Calculated properties

| Formula | Symmetry | System | Method | Remark | Result |
|---|---|---|---|---|---|
| orthorhombic FrLi2As | Pmmn | (010) facet, 17.6 Å thick film | r2SCAN meta-GGA | - | surface energy 0.34 J/m² |
| rhombohedral Au6AgSn8 | R-3 | (11-20) facet, 8.1 Å thick film | HISS | doubtful: it includes the strain energy of another functional's geometry | surface energy 0.57 J/m² |
| monoclinic Pb4SSeTe2 | Cm | (010) facet, 11.0 Å thick film | HSE06 hybrid DFT | - | electron affinity 3.83 eV |
| Al3BP3As | Pmm2 | Si substituting for P (next to 2 Al and 2 B), 1 in 12 | r2SCAN+D3(BJ)-ATM | - | net spin moment of the cell 1 μB; largest spin moment on one atom 0.141 μB |
| tetragonal HfNbAg | P4/nmm | (100) facet, 5.1 Å thick film | r2SCAN meta-GGA | - | work function 3.65 eV |
| orthorhombic UBC | Cmcm | neutral interstitial H (H_i), 24 atoms per supercell | r2SCAN meta-GGA | - | largest shift of a host atom 0.055 Å |
| rhombohedral ordered Mg0.25Zn0.75Rh | R-3m | - | DFT-LDA | doubtful: it includes the strain energy of another functional's geometry | formation energy -0.41 eV per atom |
| rhombohedral V8W5 | R-3m | neutral missing vanadium atom (Va_V) (14-fold site), 52-atom cell, V-rich growth conditions | PET-OMat-S (machine-learned potential) | - | formation energy 2.38 eV |
| rhombohedral V3Mo4 | R-3 | neutral Mo antisite on the vanadium site (Mo_V), 28-atom cell, Mo-rich growth conditions | SG4 | doubtful: it includes the strain energy of another functional's geometry | formation energy -0.27 eV |
| orthorhombic Cs2Ga3 | Fmmm | neutral interstitial F (F_i), 30-atom cell, Cs-rich growth conditions | DFT (PBEsol) | - | formation energy -3.96 eV |
| trigonal Pt2AuAg3 | P-3m1 | (0001) facet, 14.1 Å thick film | HSE06 hybrid DFT | - | calculated band gap 0.00 eV |
| tetragonal Hf2Zr7TiZn10 | I4mm | - | HSE06 hybrid DFT | doubtful: it includes the strain energy of another functional's geometry | energy of mixing from HfZr4Zn5 and HfTi4Zn5 in the P4/mmm structure 5.135 meV/atom |
| orthorhombic ordered WSe1.5Te0.5 | Pmm2 | Cl-for-Te substitution (Cl_Te), 1 in every 4 substituted | r2SCAN+rVV10 | - | lattice constant a 3.323 Å; lattice constant b 13.43 Å; lattice constant c 5.783 Å; mean distance from the doped site to its 3 nearest neighbours 2.494 Å; change in volume per atom -2.197 % |
| Sc3RuAg2 | - | (110) film, about 9 Å thick (on the ordered crystal's own axes) | DFT (PBEsol) | - | density of states within about 0.2 eV of the Fermi level 0.887 states/eV per atom |
| β-MoSi2 | - | Ti-for-Si substitution (Ti_Si), 1 in every 18 substituted | r2SCAN meta-GGA | - | calculated gap between filled and empty levels 0.000 eV |
| TiWSi | Pnma | (001) surface, 8.0 Å film | r2SCAN+SOC | - | density of states within about 0.2 eV of the Fermi level 0.586 states/eV per atom |